AlGa$_4$Ru$_6$Cr (space group #71) | DFT (r2SCAN) | shear modulus G: 104 GPa | Young modulus: 270 GPa
L12 Ni$_3$Ge | DFT (r2SCAN) | shear modulus G: 99 GPa | Young modulus: 256 GPa
W$_2$GeSi$_3$ (space group #51) | DFT (r2SCAN) | shear modulus G: 195 GPa | Young modulus: 452 GPa
ZrCo5 (space group F-43m) | DFT-PBEsol | shear modulus G: 83 GPa | Young modulus: 220 GPa
Ni$_3$FeSi$_2$ (space group #26) | DFT (r2SCAN) | shear modulus G: 71 GPa | Young modulus: 190 GPa
Ni$_4$Ba$_9$Na$_2$O$_{18}$ (space group #150) | DFT (r2SCAN) | shear modulus G: 47 GPa | Young modulus: 121 GPa
Fe$_5$Mn (space group #186) | DFT (r2SCAN) | shear modulus G: 52 GPa | Young modulus: 131 GPa
BaB5O4 (space group Pmn21) | DFT-PBEsol | shear modulus G: 96 GPa | Young modulus: 235 GPa
BiIn$_5$Ca$_2$ (space group #55) | DFT (r2SCAN) | shear modulus G: 16 GPa | Young modulus: 42 GPa
Mn$_{12}$As$_3$PTe$_6$ (space group #8) | r²SCAN+rVV10 | shear modulus G: 20 GPa | Young modulus: 51 GPa
Mn$_4$Ti$_5$ (space group #139) | DFT (r2SCAN) | shear modulus G: 43 GPa | Young modulus: 111 GPa
Mn$_2$NdLaAs$_2$Te$_2$ (space group #156) | r²SCAN+rVV10 | shear modulus G: 18 GPa | Young modulus: 47 GPa
BaP (space group P-62m) | r²SCAN+rVV10 | shear modulus G: 19 GPa | Young modulus: 49 GPa
GaCo$_5$B$_2$ (space group #71) | DFT (r2SCAN) | shear modulus G: 99 GPa | Young modulus: 256 GPa
VIn$_2$O$_5$ (space group #33) | r²SCAN+U | shear modulus G: 82 GPa | Young modulus: 213 GPa
Sr$_2$BaO$_3$ (space group #164) | DFT (r2SCAN) | shear modulus G: 50 GPa | Young modulus: 126 GPa
V$_2$AlO$_4$ (space group #141) | r²SCAN+U | shear modulus G: 93 GPa | Young modulus: 243 GPa
IrLi$_4$O$_4$ (space group #13) | DFT (r2SCAN) | shear modulus G: 35 GPa | Young modulus: 93 GPa
V2B2O5 (space group Pna21) | r²SCAN+U | shear modulus G: 98 GPa | Young modulus: 247 GPa
TiBeN$_2$ (space group #156) | DFT (r2SCAN) | shear modulus G: 136 GPa | Young modulus: 342 GPa
Zr2Ta2Os3Zn (space group R-3m) | DFT (r2SCAN) | shear modulus G: 72.9 GPa | Young modulus: 194 GPa
Co$_2$B$_6$O$_{12}$ClF$_2$N (space group #146) | r²SCAN+U+rVV10 | shear modulus G: 34 GPa | Young modulus: 87 GPa
N$_3$H$_{12}$Ta$_3$Cl$_{10}$ (space group #166) | DFT (r2SCAN) | shear modulus G: 3 GPa | Young modulus: 8 GPa
Cr$_2$Fe$_3$O$_6$ (space group #2) | r²SCAN+U | shear modulus G: 77 GPa | Young modulus: 196 GPa
Cu$_3$Li$_7$Na$_4$SiTe$_9$ (space group #20) | DFT (r2SCAN) | shear modulus G: 17 GPa | Young modulus: 42 GPa
Ag3VO4 (space group P212121) | DFT (r2SCAN) | shear modulus G: 10 GPa | Young modulus: 27 GPa
W$_7$Ge (space group #229) | DFT (r2SCAN) | shear modulus G: 83 GPa | Young modulus: 227 GPa
WBeB (space group P-6m2) | DFT (r2SCAN) | shear modulus G: 225 GPa | Young modulus: 534 GPa
Rh$_3$Fe$_2$Si (space group #123) | DFT (r2SCAN) | shear modulus G: 87 GPa | Young modulus: 229 GPa
La12Fe6Sb (space group Im-3) | DFT (r2SCAN) | shear modulus G: 13 GPa | Young modulus: 36 GPa
ReMoC (space group #33) | DFT (r2SCAN) | shear modulus G: 115 GPa | Young modulus: 310 GPa
Ti2Fe3Co4Si3 (space group P-3m1) | DFT (r2SCAN) | shear modulus G: 116 GPa | Young modulus: 298 GPa